* elemental silicon-I, substitutional Mg impurity (Mg(Si)), charge -1, spin 1/2, about C3v symmetry, nucleus: Si with 4 Si at 2.35 to 2.36 Å, 3.65 Å from the atom with the most spin, mean of 3 alike: PBEsol on HSE06 geometries (remark: the isotropic part lacks core polarization) isotropic ²⁹Si hyperfine coupling a -16.9 MHz, axial ²⁹Si hyperfine coupling b (A∥ = a + 2b) -4.19 MHz
* 4H-SiC (P63mc), Cr on Si's site, 4H polytype, charge -2, spin 2, on the quasi-cubic site of Si, about C3v symmetry, nucleus: Si with 4 C at 1.83 to 1.92 Å, 3.09 Å from the atom with the most spin, mean of 3 alike: r2SCAN on HSE06 geometries (remark: the isotropic part lacks core polarization) isotropic ²⁹Si hyperfine coupling a -10.4 MHz, axial ²⁹Si hyperfine coupling b (A∥ = a + 2b) -0.39 MHz